Computed values

Task: estimate the a fit to the RPA's screening (on r2SCAN's bands) result for Al2InP3 (Cc).
Answer: inverse range of the screening 1.21 Å⁻¹